Simulation summary

Crystal & Case & Functional & Remark & net charge on the attacked P by Bader partitioning [e] & Atoms-in-molecules (AIM) charge of the double bond's oxygen [e] \\
\hline
phosphosilicate glass with one P to eight Si (modelled as Si32P4O74) & reaction P=O + H2O → P(OH)-OH of one molecule with one P=O bond, at one 1.46 Å bond picked as typical, with the attacked P bonded to 4 O, and the double bond's O to 1 P, before the molecule comes & r2SCAN+rVV10 & the glass is a bond-switching model & 3.77 & -1.48 \\